Calculated properties

Pca2_1 ZrO2:Mg with 3.12% Mg on the cation sublattice and 1.56% compensating plus 3.12% uncompensated V_O on the O sublattice (fully relaxed (zero stress), one Zr31MgO61 SQS realization, single ferroelectric domain, Voigt axes 1 ∥ long lattice vector and 3 ∥ P counted from fluorite) was studied in DFT-PBEsol (remark: not checked against measurements), where its piezoelectric constant d31 equals 0.3 pm/V, its piezoelectric constant d32 equals -2.6 pm/V, its piezoelectric constant d15 equals 0.6 pm/V and its piezoelectric constant d24 equals 15.7 pm/V.
GaN (wurtzite), Ca content 25% and Nb content 12.5% of cation sites (fully relaxed, single Ga30Ca12Nb6N48 SQS, single domain) was studied in r2SCAN+rVV10 (remark: this method missed its lab check), where its piezoelectric constant d31 equals -4.2 pm/V and its piezoelectric constant d15 equals -9.7 pm/V.